Computed values

ωB97M-V//ωB97X-D3(BJ) predicts that the gas-phase dissociation ZnEt2(thf)⁺ → ZnEt2⁺ + THF (thf: tetrahydrofuran) (remark: not checked against measurements) has a dissociation energy (T = 0 K) of 1.36 eV.

TASK gives an N vacancy with added H near the interface of pseudomorphic Al0.25Ga0.75N on GaN(0001) (Al0.25Ga0.75N/GaN interface 1, gallium-polar (0001) orientation of the GaN, 1.6 Å into the GaN) (remark: one site in one model; the passivant doesn't stay bonded at the defect; the same calculation in HSE06 missed its lab check) a thermodynamic charge transition level ε(+2/0) referenced to the GaN valence band maximum of 1.87 eV.

transition-state theory on RPBE//r²SCAN+rVV10 gives the etch step (*O)Si(CH3)3 + HCl(g) → *OH + SiCl(CH3)3(g) (HCl breaking the last Si-O back bond) on α-cristobalite SiO2(101) with 2.4 OSiMe3 and 2.4 OH per nm² (1.63 nm² cell) (remark: r2SCAN+rVV10 missed its lab check on barriers) a base-10 logarithm of the forward rate per unoccupied site in s⁻¹, from the gas at 1 Torr, 25 °C of -30.8, a base-10 logarithm of the forward rate per unoccupied site in s⁻¹, from the gas at 1 Torr, 250 °C of -16.7 and a base-10 logarithm of the forward rate per unoccupied site in s⁻¹, from the gas at 1 Torr, 600 °C of -9.1.

RPBE//rev-vdW-DF2 predicts that SiH3SiHSiH3 on Si-terminated C54 TiSi2(111) with a preadsorbed chlorine density of 10.3 × 10¹⁴ atoms/cm² (1.36 nm² of surface per periodic cell) (remark: the same calculation in rev-vdW-DF2 missed its lab check on clean surfaces; the surface itself rearranges; the layer rearranges into a higher form than its reference, and a lower one may exist; an adsorbed state may be short-lived; the layer has a lower arrangement that the search missed; may include a further rebuilding of the surface) has a reaction energy of formation from gaseous SiH4 and gaseous H2 of 1.36 eV and a change in adsorption energy relative to the clean surface (positive = weaker binding) of 1.10 eV.